Calculated properties

HSE06 on r2SCAN geometries predicts that an O atom (neighbours Ga at 2.03 Å (which has 5 O), In at 2.08 Å (4 O), In at 2.14 Å (6 O); 2.39 Å from the defect) at an O vacancy (charge +2; the missing O was bonded to 4 In; nearest metals In at 2.2 Å, In at 2.4 Å, In at 2.6 Å, In at 2.7 Å and In at 3.5 Å) in a-InGaO (In:Ga = 2:1) (remark: such values missed their lab check; a learned potential made the glass) has a quadrupole coupling C_Q of ¹⁷O of 4.22 MHz and a field-gradient asymmetry η of 0.39.
LAK on r2SCAN geometries predicts that an O atom (bonded to 3 In; 2.76 Å from the defect) at interstitial H (charge -1; as H on metal; nearest metals Zn at 1.7 Å, In at 2.1 Å, In at 3.0 Å, Zn at 3.3 Å and In at 3.9 Å) in a-InZnO (In:Zn = 2:1) (remark: such values missed their lab check; a learned potential made the glass; usually not the lowest form at this charge) has a quadrupole coupling C_Q of ¹⁷O of 4.76 MHz.
HSE06 at r2SCAN's lattice predicts that N(O)–Na(Mg) in B1 magnesium monoxide (charge +4, Cs symmetry, local vibrational mode: the 3rd highest of 3) (remark: its lab check passed, but had no case like this) has a harmonic wavenumber of 872 cm-1.
optB86b-vdW on r2SCAN geometries gives vacancy-assisted Na migration in Mo3Al (Pm-3n, cubic) (on the Mo sublattice, in a pair with one Mo vacancy) (remark: not checked against measurements) a solute-vacancy binding energy (positive if they attract) of 1.43 eV.
r2SCAN+rVV10//rev-vdW-DF2 predicts that MoOCl4 adsorbed on Mo(110) already carrying 5.3 CO adsorbates per square nanometre (A = 1.12 nm²) (remark: the same calculation in rev-vdW-DF2 missed its lab check on clean surfaces; a pose with a barely broken bond is lower; an adsorbed state may be short-lived; it may split as it lands) has an adsorption energy (negative if bound) of -5.49 eV and a change in adsorption energy from the clean surface (positive if weaker) of 1.30 eV.
HSE06 on r2SCAN geometries gives Hg-doped InP (F-43m, 6.25% of In sites substituted, 1.2×10²¹ cm⁻³) (non-SOC calculation, ordered array of charge-neutral dopants, undoped r2SCAN+rVV10 cell parameters) (remark: not checked against measurements) a Fermi level below the valence band edge (undoped host with as many holes in rigid bands) of 0.284 eV and a density of states at the Fermi level (undoped host with as many holes in rigid bands) of 6.8e+21 per eV per cm³.
HSE06 ΔSCF on r2SCAN+rVV10 geometries gives a Si atom (bonded to 2 N and 2 C) of intact adsorbed SiMe2(NMe2)2 on fluorinated wurtzite ZnO(10-10) (F coverage 11.9 nm⁻²) (coverage 0.75 × 10¹⁴ cm⁻²) (remark: its lab check passed, but had no case like this; the surface is metastable, as it has a lower form; a bond of the surface opens) a core-level Si 2p3/2 binding energy (from the vacuum level of the adsorbate-free surface, calibrated to one measured line) of 107.83 eV.
ωB97X-D3(BJ) predicts that the gas-phase oxidative addition NbHCp2 + SiH2Cl2 → NbH2(SiHCl2)Cp2 has a Si-H distance (broken bond, in the product) of 3.59 Å, a Si-H Mayer bond order (broken bond, in the product) of 0.00, a Nb-Si distance (new bond in the product) of 2.50 Å, a Nb-Si Mayer bond order (new bond in the product) of 0.91, a Nb-H distance (new bond in the product) of 1.73 Å and a Nb-H Mayer bond order (new bond in the product) of 0.87.
r2SCAN meta-GGA predicts that a Ga atom (bonded to 4 O; to 5 O without the defect; 2.16 Å from the defect) at an O vacancy (charge 0; the missing O was bonded to 1 Ga and 3 Zn; nearest metals Zn at 1.6 Å, Zn at 1.6 Å, Zn at 1.9 Å, Ga at 2.2 Å and Ga at 3.2 Å) in amorphous Ga-Zn oxide (Ga:Zn = 1:1) (remark: not checked against measurements; a learned potential made the glass; with the core hole its sign may differ) has an initial-state Ga 1s binding-energy shift (relative to its element's mean in the defect-free film) of 0.12 eV and an initial-state Ga 1s binding-energy shift (relative to the same atom without the defect) of 0.39 eV.
r2SCAN ΔSCF on r2SCAN+rVV10 geometries predicts that an O atom (in O4Ru; bonded to Ru, and to Ge of the surface; one of 2 alike) of reacted RuO4 (inserted into a surface bond) on Ge(100)-(2×1):Cl with Cl–Ge–Ge–Cl dimers (coverage 0.78 × 10¹⁴ cm⁻²) (remark: not checked against measurements; other products may be lower) has an initial-state part of the O 1s shift (relative to O bonded to Ru in gaseous RuO4) of -1.02 eV.
r2SCAN meta-GGA predicts that an O atom (bonded to 4 Ga; 3.93 Å from the defect) at interstitial H (charge -1; as a hydroxyl; nearest metals Ga at 2.2 Å, Ga at 2.4 Å, In at 2.7 Å, In at 3.0 Å and Ga at 3.2 Å) in a-InGaO (In:Ga = 1:5) (remark: such values missed their lab check; a learned potential made the glass; metals trap two of the electrons, and in HSE06 such forms are almost never as stable as charge +1; includes a lasting rearrangement of the glass) has a quadrupole coupling C_Q of ¹⁷O of 2.68 MHz and a field-gradient asymmetry η of 0.76.
harmonic transition-state theory on RPBE//rev-vdW-DF2 gives the reaction Ru(hfac)2(CO)2* → Ru(hfac)(CO)2* + hfac* on Ru(0001) precovered with 3.8 NH per nm² (1.59 nm² cell, hfac: hexafluoroacetylacetonate) (remark: any barrier to entering the layer is left out; DFT didn't follow the whole path; may be too fast, as any rise to the separated fragments isn't counted) a log10 of the reaction probability per collision from the gas (300 °C, if the layer doesn't block it) of -21.4.